Al$_{2}$In$_{2}$Sr (space group No. 139)
functional: r²SCAN
absorption of a small sphere in water (400 to 700 nm): 9.1 μm²/μm³
absorption of a small sphere in water (700 to 1350 nm): 4.3 μm²/μm³

Pt$_{9}$TaMg$_{2}$ (space group No. 123)
functional: r²SCAN
absorption of a small sphere in water (400 to 700 nm): 9.3 μm²/μm³
absorption of a small sphere in water (700 to 1350 nm): 3.7 μm²/μm³